DFT results

Sb2InSn [#123] by DFT (r2SCAN) → volume 29 Å³/atom
alpha-CO [P213], -1.2% uniaxial strain along [001] by r²SCAN+D4 (remark: doubtful: the cell may not be fully relaxed) → energy relative to the unstrained cell 1.030 meV/atom, uniaxial stress, positive in tension 0.097 GPa